Simulation summary

With PW91, we obtain for ZrAl3-type Pd₃Mn (magnetic moments reversed on every other (001) plane) a largest spin moment on one atom of 3.958 μB. Experimentally, Pd3Mn (tetragonal, I4/mmm) has an ordered moment of 4.1 μB (for Mn, 77 K).